Simulation summary

magnesium zinc oxide MgZn5O6 in Cm, No. 8, uniaxially strained by -2.4% along [100]
functional: PBE
hole mass (harmonic mean over directions): 0.602 m_e
energy relative to the unstrained cell: 2.890 meV/atom
uniaxial stress, positive in tension: -2.884 GPa

PbCuOS in Pmmm
functional: PBE
volume: 18.4 Å³/atom

titanium indium aluminum carbide Ti6InAlC2 in P4/mmm, No. 123, under +4.5% shear between [001] and [100]
functional: r2SCAN
calculated band gap: 0.00 eV

Zr3Sn3N8 in P-6
functional: HSE06
calculated smallest direct gap: 2.236 eV

YGaAlN3 in P21
functional: PW91
remark: doubtful: it includes the strain energy of another functional's geometry
energy relative to the Cm order with 57% unlike pairs: -2.906 meV/atom

Cd2 S5 Se1 Te2 Zn6 in Cmm2, No. 35, +2% biaxial strain parallel to (001), zero out-of-plane strain
functional: PBE+D3
remark: doubtful
hole mass (harmonic mean over directions): 0.271 m_e

indium aluminum nitride InAl2N3 in Cm, No. 8, +2.4% biaxial strain parallel to (010), zero out-of-plane strain
functional: PBE+D4
calculated band gap: 1.35 eV

rock salt zirconium nitride in Fm-3m, No. 225, uniaxially strained by +0.75% along [001]
functional: PET-OMAD-S (machine-learned potential)
lowest optical phonon at the zone centre (negative if imaginary): 480.6 cm⁻¹